DFT results

Q: What does DFT-r2SCAN give for a defect pair of lanthanum on the zirconium site and lanthanum on the hafnium site (LaZr–LaHf) in ordered Hf0.5Zr0.5O2 (space group Pc, no. 7) (polar orthorhombic phase, Hf and Zr in alternate (001) planes, charge 0)?
A: The net Bader charge of one oxygen atom located 3.1 Å from the centre of the defect is -1.32 e, the net Bader charge of one oxygen atom located 3.2 Å from the centre of the defect is -1.31 e, the net Bader charge of one oxygen atom located 3.3 Å from the centre of the defect is -1.35 e, the net Bader charge of one oxygen atom located 3.7 Å from the centre of the defect is -0.72 e, the net Bader charge of one oxygen atom located 3.8 Å from the centre of the defect is -1.30 e and the net Bader charge of one oxygen atom located 3.9 Å from the centre of the defect is -1.30 e.

Q: What does DFT-PBEsol give for interfacial Hf in the Mo(110)/Ti-TiN(111) coincidence interface (Ti-terminated TiN) (one solute atom per 0.98 nm², matched at 14:13 surface cells, rotated by 0.8°, TiN strained by 0.2% and -2.7%) (remark: not checked against measurements; an idealized interface, with no sites tried inside the TiN)?
A: The solute segregation energy to the lowest-energy site from a substitutional site in bulk Mo (negative if bound) is 0.14 eV.